compound  space group  case  theory  remark  result
C₁₀H₁₀F₆IN₂P  C2/m, monoclinic  -  DD-PBE0  -  computed E_gap 6.63 eV
C₂H₆Hg  P2₁/c, monoclinic  -  HLE17  doubtful  reciprocal of the direction-averaged inverse hole effective mass 2.827 m_0
Li2CdTe2  P21/m  at 1.5 GPa  DFT-PBEsol  -  reciprocal of the direction-averaged inverse hole effective mass 0.330 m_0
Ni2AuIn2  P3m1  -  MACE-MPA-0 (machine-learned potential)  -  heat of formation -0.16 eV/atom
Pb₂Ti₄O₉F₂  C2/m, monoclinic  -1% biaxial strain parallel to (010)  GLLB-SC  -  reciprocal of the direction-averaged inverse hole effective mass 1.872 m_0
Sr₄In₂Zn₆Sn₃Ge₅  Fmm2, orthorhombic  +1.5% biaxial strain parallel to (001)  DFT-HSE06  -  DOS within ~0.4 eV of EF 0.177 states/eV per atom; strain energy Es 3.749 meV/atom; mean in-plane stress (negative in compression) 1.619 GPa
Zr₅Cr  Cmmm, orthorhombic  -  DFT-PBEsol  doubtful: it relaxed to a cell whose proportions differ from the given one's by over 8%  net spin moment 0.07 μB/atom
Zr₄Co₅Ag₃Sn₄  P4̄3m, cubic  -  DFT-PBEsol  -  softest optical mode frequency at q = 0 (negative if unstable) 46.16 cm^-1
Hf₅Ti₃Mo₆  Pm, monoclinic  -  DFT-HSE06  -  DOS within ~0.4 eV of EF 0.886 states/eV per atom
Mo₅Fe₃Ni₂  Cm, monoclinic  pressure: 10 GPa  DFT-PBEsol  -  V/N 12.3 Å^3/atom
gallium antimonide (GaSb)  Cmcm, orthorhombic  -  WC  -  DOS within ~0.2 eV of EF 0.353 states/eV per atom; mean Fermi velocity ⟨vF⟩ 10.82 10⁵ m/s
FrKNaAs  P3̄m1, trigonal  -  PET-MAD-S 1.6 (machine-learned potential)  doubtful: it relaxed to a cell whose proportions differ from the given one's by over 8%  softest optical mode frequency at q = 0 (negative if unstable) 18.46 cm^-1
ScB₃N₄  Cm, monoclinic  -  DFT-PBEsol  -  V/N 8.5 Å^3/atom
Co2CuPtTi2Si6  Pm  -  DFT-r2SCAN  doubtful: the cell's symmetry or starting geometry may have kept it from a lower structure  heat of formation -0.25 eV/atom
Sr₃Ga₃Ge₂TaO₁₄  P321, trigonal  -  WC  doubtful: it includes the strain energy of another functional's geometry  heat of formation -2.45 eV/atom
Ba2TlPCl2  P-6m2  +4.5% biaxial strain in the (0001) plane  HSE06@PBE  -  computed smallest direct gap 1.000 eV
Hg₂Cd₅S₄Se₃  R3m, rhombohedral  -  DFT-HSE06  -  D_calc 5.806 g cm⁻³; avg. NN distance rNN 2.585 angstrom; a-axis lattice constant 4.249 angstrom; c-axis length 72.90 angstrom; average nearest-neighbor distance at the 4-coordinate Cd site 2.604 angstrom
silica (SiO₂)  C2/m, monoclinic  -  DFT-HSE06  -  shortest Si–X distance (X any atom) 1.760 angstrom
Au₂PdIn  I4/mmm, tetragonal  -  DFT-HSE06  -  V/N 17.6 Å^3/atom
Hf₄NbC₅  I4/m, tetragonal  -  HISS  -  computed E_gap 0.00 eV
Ni5Si  Cmmm  -  OFR2  doubtful: it includes the strain energy of another functional's geometry  heat of formation -0.28 eV/atom
Fe₃Mo  Pm3̄n, cubic  -  WC  doubtful  DOS within ~0.2 eV of EF 0.562 states/eV per atom; spin polarization P close to the Fermi level -52.15 %; largest single-site spin moment (m_max) 2.064 μB
CrCo₅  Cmmm, orthorhombic  -  DFT-PBEsol  doubtful  D_calc 9.337 g cm⁻³; avg. NN distance rNN 2.431 angstrom; a-axis lattice constant 3.452 angstrom; lattice parameter b 10.33 angstrom; c-axis length 3.457 angstrom; average nearest-neighbor distance at the 12-coordinate Co site 2.440 angstrom
Bi2Sb4SeTe8  Cm  +1.2% biaxial strain in the (001) plane  r²SCAN+D3(BJ)  -  strain energy Es 2.092 meV/atom; mean in-plane stress (negative in compression) 0.845 GPa
TiNiCu₂  P2₁/m, monoclinic  -  DFT-r2SCAN  -  DOS within ~0.2 eV of EF 0.599 states/eV per atom
MnCoPt₂Ni₂  P2, monoclinic  -  PET-OMat-S (machine-learned potential)  -  heat of formation -0.12 eV/atom
Ge2SnS3  Pmmn  -  LAK  -  conduction-band effective mass 0.35 m_0
C4H9Cl2F3O3PSSb  P21/c  -  r²SCAN+D3(BJ)  -  heat of formation -0.81 eV/atom
CuGaTe2  Pm  +0.8% biaxial strain in the (001) plane  r²SCAN+D3(BJ)  -  strain energy Es 0.735 meV/atom; mean in-plane stress (negative in compression) 0.561 GPa
CrMnPt₆  P4/mmm, tetragonal  -1% biaxial strain parallel to (110)  DFT-r2SCAN  -  net spin moment 0.95 μB/atom
Y₄Ni₃Pt  P4/mmm, tetragonal  cell parameters taken from Y₄Rh₃Pt  DFT-r2SCAN  -  DOS within ~0.2 eV of EF 0.633 states/eV per atom
Ta5Sb  P2/m  -  AM05  -  DOS within ~0.2 eV of EF 0.688 states/eV per atom